First-principles data

Ba3Hf2O9Zr in P4/mmm, #123, uniaxially strained by +3% along [001] by HSE06@PBE -> calculated VBM–CBM gap 5.15 eV
AlCSiV in R3m, #160 by PET-OMat-S (machine-learned potential) -> polycrystalline shear modulus in the Voigt-Reuss-Hill approximation 85.20 GPa, VRH-averaged elastic modulus E 215.3 GPa, C11 245.6 GPa, C12 92.60 GPa, C13 94.41 GPa, C33 320.9 GPa